{"compound": "Al₅P₂AsN₂", "space_group": "I4̄m2", "system": "at 1.5 GPa", "method": "r2SCAN meta-GGA", "static dielectric constant": 11.2}
{"compound": "ZnTe", "space_group": "F4̄3m", "system": "+1.6% [111] uniaxial strain", "method": "r2SCAN meta-GGA", "static dielectric constant": 10.6, "experimental value": "unstrained ZnTe (F-43m): static permittivity = 9.86 (298 K)"}
{"compound": "Fr₂AsIBr₄", "space_group": "I4mm", "system": "same cell size and shape as Fr₂PIBr₄", "method": "r2SCAN meta-GGA", "static dielectric constant": 7.4}
{"compound": "BaRaCaSeO₆", "space_group": "F4̄3m", "system": "same cell size and shape as BaRaCaTeO₆", "method": "PBEsol+D3(BJ)", "static dielectric constant": 20.9}
{"compound": "SrCoO₆Br", "space_group": "P312", "method": "LDA+U", "static dielectric constant": 9.6}
{"compound": "SrGa2S2Se2", "space_group": "Cccm", "method": "r2SCAN meta-GGA", "static dielectric constant": 9.4}
{"compound": "Sn₃SiO₈", "space_group": "R3̄", "method": "DFT (PBEsol)", "static dielectric constant": 27.9}
{"compound": "BaZrWO₆", "space_group": "P312", "method": "DFT (PBEsol)", "static dielectric constant": 18.3}
{"compound": "Y2In2AlN5", "space_group": "R-3m", "system": "+4.5% shear strain between [0001] and [11-20]", "method": "DFT (PBEsol)", "static dielectric constant": 40.5}
{"compound": "GaRhF6", "space_group": "R-3", "system": "on the lattice of InRhF6", "method": "DFT (PBEsol)", "remark": "doubtful", "static dielectric constant": 6.7}
{"compound": "Na₂PbI₄", "space_group": "Cmmm", "method": "DFT (PBEsol)", "static dielectric constant": 10.1}
{"compound": "Sr2GeO4", "space_group": "I4/mmm", "system": "+2% biaxial strain in the (001) plane, other dimensions held", "method": "r2SCAN meta-GGA", "static dielectric constant": 21.4}
{"compound": "orthorhombic InVO₄", "system": "biaxial ε_∥ = +1.5%, (100) plane", "method": "r2SCAN meta-GGA", "static dielectric constant": 9.0}
{"compound": "Sc3Ga2N5", "space_group": "C2/m", "method": "DFT (PBEsol)", "static dielectric constant": 59.4}
{"compound": "MgInAlS₄", "space_group": "I4̄", "method": "DFT (PBEsol)", "static dielectric constant": 8.1}
{"compound": "FrLiHgTeSe", "space_group": "C222₁", "method": "DFT (PBEsol)", "remark": "doubtful", "static dielectric constant": 14.1}